r2SCAN+rVV10 run on amorphous sp²-bonded BN, reaction B-N + H2S → B-SH + H-N of one molecule with one B-N bond, at one 1.46 Å bond picked as typical, with the attacked B bonded to 3 N, and the leaving N to 3 B at angles of 121° and 129° to the bond, at the transition state (remark: the glass is a bond-switching model) finished: Bader effective charge of the B being attacked = 2.19 e, QTAIM charge of the leaving N atom = -2.10 e, atoms-in-molecules (AIM) net charge of the molecule's sulfur = -0.36 e, atoms-in-molecules (AIM) net charge of the transferred hydrogen = 0.33 e